DFT results

crystal, system, functional, energy relative to the R3m structure [meV/atom]
4H-SiC, "initial space group P63mc, form 1", PET-MAD-S 1.6 (machine-learned potential), 1.47